With r2SCAN, we obtain for a Zn atom (bonded to 4 O; 4.00 Å from the defect) at interstitial H (charge -1; as a hydroxyl; nearest metals Zn at 2.5 Å, Zn at 2.5 Å, Zn at 3.2 Å, Ga at 3.6 Å and In at 3.6 Å) in low-density non-crystalline InGaZnO₄ (mass density 4.75 g/cm³) (remark: not checked against measurements; a learned potential made the glass; metals trap two of the electrons, and in HSE06 such forms are almost never as stable as charge +1; without the cell's charged background, about 0.2 eV higher per unit of positive charge; with the core hole its sign may differ) an initial-state Zn 1s binding-energy shift (relative to its element's mean in the defect-free film) of 0.01 eV and an initial-state Zn 1s binding-energy shift (relative to the same atom without the defect) of -0.03 eV.